Computed values

* Pd₂Ge [Pnma]: r2SCAN meta-GGA modulus of rigidity 36.2 GPa, Young modulus 101 GPa, ν 0.40, mass per unit volume 10.4 g/cc, B 162 GPa, universal anisotropy factor A_U 3.0; vs experiment: Pd2Ge (Fe2P type, P-62m): density = 10.69 g/cm³ (X-ray density)